| Formula | Space group | Case | Functional | Remark | Result |
|---|---|---|---|---|---|
| reaction 5/2 [AlCl3]2(g) + TiF4(g) + 7/2 H2(g) → TiAl(s) + 4 AlCl2F(g) + 7 HCl(g) | - | - | RPBE//rev-vdW-DF2 | this method missed its lab check, putting depositions too far uphill | ZPE-uncorrected reaction energy (electronic energies only) 9.20 eV; reaction free energy ΔG(T = 200 °C, p_i = 1 bar for each gas) 5.96 eV; reaction free energy ΔG(T = 300 °C, p_i = 1 bar for each gas) 5.32 eV; reaction free energy ΔG(T = 400 °C, p_i = 1 bar for each gas) 4.68 eV |
| a free-standing (001) film of 6 cation layers cut from polar orthorhombic (Pca21) HfO2 | - | polar axis c, with 2 H2O taken up on each face and 1 × (H⁺ taken off on the positive face and H⁺ added on the negative face) per 26 Å² cell | r2SCAN on r2SCAN+rVV10 geometries | not checked against measurements; sensitive to the arrangement of H | vacuum level difference between the polar faces (positive minus negative) 0.75 eV |
| reaction of AlCl₃ with N₂H₄ to form Al(NH₂NH)Cl₂ and HCl in the gas phase | - | - | collision-limit rate theory on ωB97M-V//ωB97X-D3(BJ) | this method missed its lab check on rates; no saddle was found, and the real rate may be far lower; the pair may be trapped as a complex; a second search found a slower path, over a saddle | log10 k_∞ at 100 °C (upper limit, k_∞ in cm³ molecule⁻¹ s⁻¹) -15.4; log10 k_∞ at 200 °C (upper limit, k_∞ in cm³ molecule⁻¹ s⁻¹) -14.1; log10 k_∞ at 300 °C (upper limit, k_∞ in cm³ molecule⁻¹ s⁻¹) -13.3; log10 k_∞ at 400 °C (upper limit, k_∞ in cm³ molecule⁻¹ s⁻¹) -12.6 |
| P_Mo substitutional defect at the coincidence-site interface of tetragonal-phase MoSi₂(110) and Ta-terminated WC-structured TaN(0001) | - | area per solute 0.71 nm², supercell with 4:9 surface cells, rotation angle 0.1°, in-plane strains in TaN of 2.8% and 2.5% | RPBE | the same calculation in r2SCAN missed its lab check; an idealized interface, with no sites tried inside the TaN; the conductor would break within itself first | Rice-Wang change in work of separation per solute atom, solute on the MoSi₂ fracture surface (negative if embrittling) -0.57 eV |
| Si₃₀C₁₀O₅₅H₃₀ model of organosilicate glass (SiCOH) with a methyl-to-silicon ratio of 1:3 | - | one Xe atom, at the limiting aperture of a single model cell, centered 0.87 Å from the closest atom of the undeformed glass, with a nearest contact of 2.77 Å from diffusant Xe to network H | r2SCAN+rVV10 | not checked against measurements; the glass is a bond-switching model | energy barrier for permeation from the gas phase to the highest saddle point on the most favourable path through the glass 0.88 eV; diffusion activation energy E_D (maximum along the most favourable pathway through the glass, measured from the most stable site) 1.28 eV; ZPVE contribution to the permeation energy barrier 0.01 eV |
| isolated Cu adatom at a close-packed step edge of W(110) | - | - | transition-state theory on RPBE with r2SCAN+rVV10's prefactor | the same calculation in r2SCAN+rVV10 missed its lab check on barriers | hopping rate per path for step descent at 25 °C 410000 s⁻¹; hopping rate per path for step descent at 100 °C 7.8e+06 s⁻¹; hopping rate per path for step descent at 250 °C 2.3e+08 s⁻¹; hopping rate per path for step descent at 400 °C 1.5e+09 s⁻¹ |
| a free-standing (0001) film of 10 cation layers cut from wurtzite (P63mc) AlN | - | bare | r2SCAN+rVV10 | not checked against measurements | vertical distance from cation layer 7 to cation layer 8, counted from the surface with positive bound charge 2.465 Å; vertical distance from cation layer 8 to cation layer 9, counted from the surface with positive bound charge 2.468 Å; vertical distance from cation layer 9 to cation layer 10, counted from the surface with positive bound charge 2.461 Å |
| zincblende GeSi | - | interstitial Ru atom | HSE06 hybrid DFT | a lower state may be missing; less sure for a partly filled d or f shell; a charge may not be stable; this method missed its lab check | (1+/0) donor level above the valence band 0.01 eV; donor ionization energy (1+/0) 1.08 eV |
| cubic indium phosphide | F4̄3m | substitutional As on the In site, charge-state-specific ground-state geometry | r2SCAN meta-GGA | - | defect relaxation volume in charge state +1 at E_F = E_VBM -2.5 Å3; V_rel (q = +1, E_F = CBM) 11.2 Å3; linear strain dependence of the formation energy under in-plane biaxial tension on (001), defect charge +1, Fermi level pinned at the valence band edge 10 meV/%; strain coefficient of the formation energy for uniaxial stress along [110], tension positive, charge state q = +1, E_F = VBM 5 meV/% |
| gas-phase dissociative ionization e⁻ + Rh(EtCp)(cod) → Rh(cod) + EtCp⁺ + 2 e⁻ | - | cod: 1,5-cyclooctadiene | ωB97M-V//ωB97X-D3(BJ) | not checked against measurements; a ground state's spin is unsure | reaction threshold energy from thermochemistry at 0 K 11.88 eV |
| SiC | P63mc | Ga on Si's site at the stacking fault (4,1) on (0001), 4H polytype, Zhdanov numbers counted towards the Si face, charge -1, relative to its hexagonal site in the bulk on the polar fault's lower-energy side | HSE06 on r2SCAN geometries (VASP) | not checked against measurements; uncertain by about 0.005 eV from the potential step across the fault | segregation energy in a cubic-stacked layer 0.3 Å from the fault centre towards the cation face 0.017 eV; segregation energy E_seg (negative if favorable) in locally cubic stacking, 2.2 Å from the fault center on the anion-face side 0.087 eV; site energy ΔE in a hexagonal (h) stacking environment, 2.8 Å from the centre of the planar defect towards the cation-terminated face -0.067 eV |
| clean TiSi₂(001) with the C54 structure | - | reaction Ru(EtCp)(NC4H4) → Ru(EtCp)* + NC4H4* (Ru(EtCp)(NC4H4) = (ethylcyclopentadienyl)(pyrrolyl)ruthenium), in-plane cell area 1.57 nm² | rev-vdW-DF2//r2SCAN+rVV10 | r2SCAN+rVV10 missed its lab check on barriers; a higher saddle may lie on the way; the slab has a lower form | transition-state energy referenced to the reactants at infinite separation -3.66 eV |
| gas-phase reaction GeH3(NiPr2) → GeH3 + NiPr2 | - | - | PBE0-D3(BJ) | - | Ge-N bond length to the leaving ligand in the reactant 1.830 Å; summed Wiberg-Mayer bond order to the departing ligand 0.90; inverse compliance constant of the breaking bond 332 N/m; net charge on the dissociating ligand in the undissociated reactant from Bader analysis -0.52 e; electronic dissociation energy to unrelaxed fragments 306 kJ mol⁻¹ |
| complex of one oxygen vacancy and 2 hydrogen atoms near the a-SiO₂/a-InGaZnO₄ interface | - | z = 0.7 Å into amorphous InGaZnO₄, with z = 0 at interface 2 | r2SCAN meta-GGA | one site in one model; a lower structure may be missing; the passivant doesn't stay bonded at the defect; includes a wider rearrangement of the stack; an unsure charge correction; its depth differs with its charge; not checked against measurements | E_b (positive = bound) vs. 2 isolated interstitial H atoms 4.1 Å into a-SiO₂, E_F at the VBM of a-InGaZnO₄ 1.60 eV; E_b (positive = bound) vs. 2 isolated interstitial H atoms 4.1 Å into a-SiO₂, E_F at the CBM of a-InGaZnO₄ 1.60 eV |
| amorphous SiO₂ surface with OH at an areal density of 4.1 nm⁻² | - | N atom (in C8H26N4Zr; bonded to H, 2 C and Zr; donating an H bond to O; one of 2 alike) of reacted Zr(NMe2)4 (turned into C8H26N4Zr (with H2 from the slab, on O)), surface coverage 0.69 nm⁻² | r2SCAN ΔSCF on r2SCAN+rVV10 geometries | its lab check passed, but had no case like this; one small patch, and a learned potential made the glass; the surface is metastable, as it has a lower form; other products may be lower | E_B(N 1s) (adsorbate-free surface E_vac = 0, calibrated to one experimental line) 405.37 eV |
| zirconium nitride (ZrN) | Fm3̄m | free-standing 0.49 nm thick (110) film, [11̄0] transport, 3 ML slab, 300 K | PBEsol on rescaled r2SCAN geometries | not checked against measurements | ballistic conductance per unit width at E − E_F = -0.2 eV 5.15 G₀/nm; ballistic conductance per unit width at E − E_F = -0.1 eV 5.03 G₀/nm; ballistic conductance per unit width at E − E_F = +0.1 eV 5.55 G₀/nm; ballistic conductance per unit width at E − E_F = +0.2 eV 6.02 G₀/nm |